Calculated properties

Q: What does PBE give for Hg3Cd2SeTe4 (space group Cm, no. 8)?
A: The V/N is 35 Å3/atom.